{"formula": "In-Ga-Zn oxide (amorphous, 1:3:2 metal atomic ratio)", "case": "O atom (bonded to 3 Ga; 3.85 Å from the defect) at interstitial H (charge +1; as a hydroxyl; nearest metals Ga at 2.5 Å, In at 2.6 Å, Zn at 2.7 Å, Ga at 2.9 Å and Ga at 3.3 Å)", "xc": "LAK on r²SCAN geometries", "remark": "such values missed their lab check; a learned potential made the glass", "electric quadrupole coupling constant C_Q of the O-17 nucleus [MHz]": 5.37}
{"formula": "calcium platinum arsenide (CaPtAs)", "sg": "I41md", "case": "r2SCAN structure", "xc": "HSE06 + Boltzmann transport with a constant mean free path", "remark": "the same calculation in r2SCAN missed its lab check; a component's sign depends on the scattering that is assumed; so anisotropic that a polycrystal's value can lie far from the mean", "low-field Hall coefficient R0 for H ∥ a at T = 295 K [×10⁻¹⁰ m³/C]": 5.33, "295 K low-field ordinary Hall coefficient (B along c, electrons negative, holes positive) [×10⁻¹⁰ m³/C]": 1.51, "direction-averaged ordinary low-field Hall coefficient RH at 295 K (negative for electrons) [×10⁻¹⁰ m³/C]": 4.05}
{"formula": "an O vacancy in amorphous In-Ga oxide (In:Ga = 3:1)", "case": "180-atom sample no. 1", "xc": "DD-PBE0 + transition-state theory with r²SCAN prefactors", "remark": "a learned potential made the glass; not checked against measurements", "log10 D (cm²/s) at 100 °C, q = +2": -20.0, "log10 D (cm²/s) at 200 °C, q = +2": -16.3, "log10 D (cm²/s) at 300 °C, q = +2": -13.8, "log10 D (cm²/s) at 400 °C, q = +2": -12.0}
{"formula": "gaseous RuI", "case": "name: ruthenium monoiodide", "xc": "r²SCAN-D4//ωB97X-D3(BJ)", "remark": "not checked against measurements; probably a little low, as the bonds to iodine come out too short", "electron affinity (vertical) [eV]": 1.53}
{"formula": "amorphous In-Ga-Zn oxide (In:Ga:Zn = 2:1:1)", "case": "O atom (bonded to 3 In at 2.07 to 2.14 Å), defect-free, quenched sample 3", "xc": "LAK on r²SCAN geometries", "remark": "such values missed their lab check; a learned potential made the glass", "electric quadrupole coupling constant C_Q of the O-17 nucleus [MHz]": 4.96}
{"formula": "In-Ga-Zn oxide (amorphous, 3:1:1 metal atomic ratio)", "case": "In atom (bonded to 5 O; 3.00 Å from the defect) at interstitial H (charge -1; as a hydroxyl; nearest metals In at 2.7 Å, In at 2.7 Å, In at 2.9 Å, In at 3.0 Å and Ga at 3.0 Å)", "xc": "r2SCAN meta-GGA", "remark": "such values missed their lab check, which had only other elements; a learned potential made the glass; metals trap two of the electrons, and in HSE06 such forms are almost never as stable as charge +1", "¹¹⁵In quadrupolar coupling constant C_Q [MHz]": 164, "quadrupole asymmetry parameter η": 0.75}
{"formula": "the reaction IrH(PF3)4* + H* → Ir(PF3)4* + H2* on Ir(111)", "xc": "rev-vdW-DF2", "remark": "this method puts whole depositions too far uphill", "energy change of the surface reaction, each species adsorbed on its own [eV]": -0.14}
{"formula": "a shorted capacitor of wurtzite Al0.67Sc0.33N (0001) between Ta-ended TaC(111) electrodes", "case": "8 cation planes thick, ordered alloy with zigzag chains of the rarer cation, rock-salt TaC strained to fit the film, abrupt single-domain model", "xc": "r²SCAN+rVV10", "remark": "not checked against measurements; carriers spilled into the film in r2SCAN+rVV10, so barriers and fields reflect a pinned band edge, not the interface", "zero-field out-of-plane polarisation of the structure at the film centre, referenced to the layered hexagonal structure [μC/cm2]": 96.8, "displacement field D in the middle of the film [μC/cm2]": 93.2}
{"formula": "amorphous InGaZnO4", "case": "O atom (bonded to 2 In and 1 Ga; 2.69 Å from the defect) at an O vacancy holding one H (charge -1; as H on metal; the missing O was bonded to 1 In, 1 Ga and 1 Zn; nearest metals Ga at 1.4 Å, In at 1.7 Å, Zn at 2.2 Å, Zn at 3.3 Å and In at 3.5 Å)", "xc": "HSE06 on r²SCAN geometries", "remark": "such values missed their lab check; a learned potential made the glass; metals trap two of the electrons, and in HSE06 such forms are almost never as stable as charge +1; the sign means little, as η is near 1", "electric quadrupole coupling constant C_Q of the O-17 nucleus [MHz]": 4.89}
{"formula": "two-atom system of uncharged H and Na in free space", "case": "lowest electronic state found, relative to the separate atoms", "xc": "scalar-relativistic ωB97M-V", "remark": "not checked against measurements", "interaction energy at a separation of 1.2 Å [eV]": 0.631, "interaction energy at a separation of 1.3 Å [eV]": -0.342, "interaction energy at a separation of 1.4 Å [eV]": -1.020}
{"formula": "gaseous WOCl4(OH2)", "case": "name: aquatetrachlorooxotungsten", "xc": "PBE0-D3(BJ)//ωB97X-D3(BJ)", "remark": "not checked against measurements", "VIE [eV]": 10.48, "adiabatic ionization energy (AIE) [eV]": 9.82, "electron affinity (vertical) [eV]": 3.07, "adiabatic electron affinity (EA_a) [eV]": 3.38, "anion VDE [eV]": 3.67}
{"formula": "a free-standing (101) film of 12 cation layers cut from polar orthorhombic (Pca21) HfO2", "case": "polar axis c, with 1 × (F⁻ added on the positive face and O replaced by F on the negative face) per 36 Å² cell", "xc": "r²SCAN+rVV10", "remark": "not checked against measurements", "interlayer relaxation between cation layers 7 and 8 relative to the bulk (numbered from the positive polar surface) [%]": -0.2, "interlayer relaxation between cation layers 8 and 9 relative to the bulk (numbered from the positive polar surface) [%]": 0.6, "interlayer relaxation between cation layers 9 and 10 relative to the bulk (numbered from the positive polar surface) [%]": -1.6, "interlayer relaxation between cation layers 10 and 11 relative to the bulk (numbered from the positive polar surface) [%]": 5.8, "interlayer relaxation between cation layers 11 and 12 relative to the bulk (numbered from the positive polar surface) [%]": -9.6}
{"formula": "the reaction SiH2Cl2* → SiH2Cl* + Cl* on Co/Si-terminated CoSi(100) precovered with 20.5 Co per nm²", "case": "1.17 nm² cell", "xc": "harmonic transition-state theory on RPBE//rev-vdW-DF2", "remark": "an adsorbed state may be short-lived; the saddle is mainly another motion than the bond's breaking; further bonds break past the saddle", "log₁₀(k_−1/s⁻¹), reverse step, per site with θ = 1 for each reacting adsorbate, T = 300 °C": -7.5}
{"formula": "Si0.5Ge0.5(100), with OH on each dimer's Si and H on its Ge, on alternate sides of the row", "case": "surface O atom (bonded to H and Si; level with the surface's top heavy atom; one of 4 alike)", "xc": "r²SCAN ΔSCF on r²SCAN+rVV10 geometries", "remark": "one random arrangement of the alloy", "oxygen 1s ionisation energy referred to the vacuum level and calibrated against one measured line [eV]": 536.54}
{"formula": "gas-phase dissociative ionization e⁻ + SnMe3Cl → SnMe3⁺ + Cl + 2 e⁻", "xc": "r²SCAN-D4//ωB97X-D3(BJ)", "remark": "not checked against measurements", "0 K thermochemical threshold energy [eV]": 10.62}
{"formula": "reaction Al(MeCp)(CH3)* → Al(MeCp)* + CH3* on Al/Sc-terminated Al3Sc(111)", "xc": "rev-vdW-DF2", "remark": "this method puts whole depositions too far uphill", "energy change of the surface reaction, each species adsorbed on its own [eV]": -0.11}
{"formula": "ordered Hf0.5Zr0.5O2", "sg": "Pc", "case": "iron on the hafnium site (FeHf), polar orthorhombic phase, Hf and Zr in alternate (001) planes, charge +2, spin 2, about C1 symmetry, nucleus: O with 1 Fe at 1.88 Å, 1 Hf at 2.16 Å and 1 Zr at 2.33 Å, 1.88 Å from the atom with the most spin", "xc": "DD-PBE0 on HSE06 geometries", "remark": "a lower, rearranged state exists; the ground state is unsure", "isotropic ¹⁷O HFCC [MHz]": -14.7, "¹⁷O dipolar hyperfine coupling T (A∥ = a_iso + 2T) [MHz]": -19.1, "local spin population from Voronoi analysis [electrons]": 0.441}
{"formula": "Al-rich 1/2[1 -1 1](1 1 1) APB in CsCl-type RuAl", "xc": "r2SCAN meta-GGA", "remark": "not checked against measurements", "γ_APB, Δμ_Al = 0 relative to elemental Al [J/m2]": -0.190}
{"formula": "B-Ta2O5", "sg": "C2/c", "case": "interstitial Cu, in the growth that favours it most, with chemical potentials relative to the elements of 0 eV for Cu", "xc": "r²SCAN with HSE06 band edges", "remark": "a lower state may be missing; not checked against measurements", "E_f(q = +3, EF = E_VBM) [eV]": -5.75, "E_f(q = +2, EF = E_VBM) [eV]": -4.43, "E_f(q = +1, EF = E_VBM) [eV]": -2.03, "midgap formation energy [eV]": 0.31}
{"formula": "3C-SiC:Ga (F-43m, 1.56% of Si sites, [Ga] = 7.6×10²⁰ cm⁻³)", "case": "periodic array of neutral dopants, at the undoped r2SCAN lattice, no spin-orbit coupling", "xc": "HSE06 on r²SCAN geometries", "remark": "not checked against measurements; its carriers are neither clearly free nor bound", "host-core-aligned shift of the conduction band minimum (CBM) with doping [eV]": 0.054, "band-unfolding weight of the CBM state [%]": 99, "projection of the CBM state onto Ga [%]": 1.0}
{"formula": "intact N2 molecule in the interstitial space of amorphous In–Ga–Zn oxide (In/Ga/Zn = 1/2/1)", "case": "charge 0, as an N2 molecule, with N bonded to no metal, and N bonded to no metal", "xc": "r2SCAN meta-GGA", "remark": "a learned potential made the glass", "distance between the two bonded nitrogen atoms [Å]": 1.094, "largest harmonic vibrational wavenumber with only the defect atoms free to move [cm⁻¹]": 2392, "mean Bader atomic charge QB of the specified N atoms [e]": -0.04}
{"formula": "gaseous Mo(OAc)2⁻", "case": "sextet, anion of: bis(acetato)molybdenum", "xc": "r²SCAN-D4//ωB97X-D3(BJ)", "remark": "the doublet is spin-contaminated, so the true gap may differ much; a ground state's spin is unsure", "ΔE_elec (doublet − sextet) [eV]": 0.56}
{"formula": "intact H2 molecule in the interstitial space of amorphous In–Ga–Zn oxide (In/Ga/Zn = 1/4/1)", "case": "mean over sites beside voids, Fermi level at the conduction band minimum, against H2 gas", "xc": "r2SCAN meta-GGA", "remark": "a learned potential made the glass; not checked against measurements", "defect formation energy for undissociated H2 at charge 0 [eV]": 0.19}
{"formula": "amorphous Ga-Zn oxide (Ga:Zn = 2:1)", "case": "Ga atom (bonded to 4 O; 2.51 Å from the defect) at an O vacancy holding one H (charge +1; as H on metal; the missing O was bonded to 2 Ga and 1 Zn; nearest metals Ga at 1.8 Å, Zn at 2.0 Å, Ga at 2.5 Å, Zn at 3.1 Å and Ga at 3.3 Å)", "xc": "LAK on r²SCAN geometries", "remark": "such values missed their lab check; a learned potential made the glass", "nuclear quadrupole coupling constant C_Q of ⁷¹Ga [MHz]": 42.6}
{"formula": "wurtzite GaN", "sg": "P63mc", "case": "interstitial Mo", "xc": "HSE06 hybrid DFT", "remark": "a lower state may be missing; less sure for a partly filled d or f shell; the host's gap may be too narrow; this method missed its lab check", "(3+/4+) CTL above the VBM [eV]": 0.65, "(3+/4+) CTL below the CBM [eV]": 2.57, "(2+/3+) CTL above the VBM [eV]": 1.53, "(2+/3+) CTL below the CBM [eV]": 1.68, "(+/2+) CTL above the VBM [eV]": 2.44, "(+/2+) CTL below the CBM [eV]": 0.77}
{"formula": "amorphous Ga2O3", "case": "O atom (bonded to 3 Ga; 2.73 Å from the defect) at interstitial H (charge -1; as H on metal; nearest metals Ga at 1.6 Å, Ga at 2.2 Å, Ga at 2.5 Å, Ga at 2.6 Å and Ga at 3.2 Å)", "xc": "LAK on r²SCAN geometries", "remark": "such values missed their lab check; a learned potential made the glass; usually not the lowest form at this charge; includes a lasting rearrangement of the glass", "electric quadrupole coupling constant C_Q of the O-17 nucleus [MHz]": 3.16}
{"formula": "the aqueous equilibrium [Ni(H2O)6]²⁺ + C2H8N2 ⇌ [Ni(C2H8N2)(H2O)4]²⁺ + 2 H2O", "case": "ligand, in any protonation state: ethylenediamine", "xc": "ωB97M-V/SMD//B3LYP-D4 with no outer waters", "remark": "this method missed its lab check; the method's mean absolute error on like measurements is 8.1 log units", "log10 of the association constant at 25 °C": 13.7, "standard reaction free energy ΔG° at 25 °C [kJ/mol]": -78.4}
{"formula": "amorphous indium gallium oxide (2:1 In:Ga) with one O replaced by N", "case": "at an O site originally bonded to Ga at 1.85 Å, Ga at 1.87 Å, In at 2.30 Å", "xc": "DD-PBE0", "remark": "a learned potential made the glass; not checked against measurements, and a related check on crystals missed; one site in one model; may include the glass's own relaxation", "(-/+) CTL below the CBM [eV]": 0.82, "(-/+) CTL above the VBM [eV]": 2.34}
{"formula": "gaseous Y(OMe)3", "case": "name: trimethoxoyttrium", "xc": "ωB97X-D3(BJ)", "Y partial atomic charge (Hirshfeld) [e]": 0.99, "Hirshfeld q(OMe) per ligand [e]": -0.33}
{"formula": "the reaction CH2C* → CH2* + C* on Si-terminated TiSi(210) (axes b < c < a)", "xc": "optB88-vdW//rev-vdW-DF2", "remark": "not checked against measurements; the surface itself rearranges", "energy change of the surface reaction, each species adsorbed on its own [eV]": 0.55}
{"formula": "beta-Si3N4", "sg": "P63/m", "case": "Pt on Si's site, charge 0", "xc": "r2SCAN meta-GGA", "remark": "such values missed their lab check; the frozen core may make Si's shifts 10 to 20% too large", "Si 2p XPS binding energy shift from the pristine host (initial-state approximation, one atom 2.7 Å away from the defect center) [eV]": 0.27, "ΔEB(Si 2p) relative to the perfect crystal (initial state, mean of 2 atoms 2.9 Å from the defect centre) [eV]": -0.15, "Si 2p BE(defective) − BE(pristine), initial state only, 2-atom mean for the lower-valued of 2 kinds of site at 3.2 Å from the defect centre [eV]": -0.41, "Si 2p BE(defective) − BE(pristine), initial state only, single atom, higher-valued of 2 kinds of site at 3.2 Å from the defect centre [eV]": -0.17, "ΔEB(Si 2p) relative to the perfect crystal (initial state, mean of 2 atoms 3.3 Å from the defect centre) [eV]": -0.16, "ΔEB(Si 2p) relative to the perfect crystal (initial state, mean of 2 atoms 3.5 Å from the defect centre) [eV]": 0.42}
{"formula": "wurtzite aluminium nitride", "case": "platinum on the aluminum site (PtAl), neutral, 3 unpaired electrons, 1e20 defects/cm³, 300 K, relaxation-time approximation", "xc": "PBEsol (partly with r²SCAN force constants) + T-matrix and Boltzmann transport", "remark": "the same calculation in r2SCAN missed its lab check; leaves out scattering by the defect's spin or reorientation", "phonon frequency at 50% thermal conductivity accumulation [THz]": 6.4, "phonon MFP at 50% thermal conductivity accumulation [nm]": 69}